CuAgAl₂Se₄ (space group #82) by PBE+U -> computed band-gap energy 1.33 eV
In₂AlSb₃ (space group #156) by HSE06@PBE -> computed band-gap energy 0.79 eV
PbSnS2 (space group R-3m) by HSEsol -> computed band-gap energy 0.29 eV; vs expt.: PbSnS2 (Pnma): optical gap 1.05 eV
Re₃WS₄Se₄ (space group #160) by LDA -> computed band-gap energy 0.00 eV